{"formula": "monoclinic hafnium zirconate (HfZrO₄)", "sg": "Pc", "case": "point defect V(Hf), polar orthorhombic phase, Hf and Zr in alternate (001) planes, charge -1, spin 1/2, about C1 symmetry, nucleus: Zr with 7 O at 2.04 to 2.29 Å, 5.12 Å from the atom with the most spin", "xc": "r2SCAN on HSE06 geometries", "remark": "the state is in doubt; the sign means little, as η is near 1", "quadrupolar coupling constant of ⁹¹Zr [MHz]": 26.9}